Computed values

formula	space group	case	method	electronic DOS in a window of about ±0.2 eV centered on the Fermi energy [states/eV per atom]
platinum nickel silicide PtNiSi2	Pmc21, No. 26	at the lattice parameters of CoNiSi2	PBEsol	0.239